a-InGaZnO$_{4}$ obtained at a quenching rate of 270 K ps⁻¹, O atom (bonded to 3 In and 1 Ga at 1.92 to 2.39 Å), defect-free, melt-quenched sample 1 by LAK on r²SCAN geometries (remark: such values missed their lab check; a learned potential made the glass) -> electric quadrupole coupling constant C_Q of the O-17 nucleus 1.80 MHz